crystal  space group  case  functional  result
Se5TaV  I4mm, no. 107  pressure: 1.5 GPa  GGA-PBE  unit-cell edge length a 6.642 Å; length of lattice vector c 11.53 Å; crystallographic density D_x 4.094 g/cm³; average nearest-neighbor distance 2.342 Å; distance from selenium to the closest atom in its first coordination shell 2.289 Å; largest Se–ligand distance in the first coordination shell 2.463 Å
EuOsC2  Cmcm  -  PBE+U  unit-cell edge length a 4.767 Å; cell parameter along the b axis 6.009 Å; length of lattice vector c 8.789 Å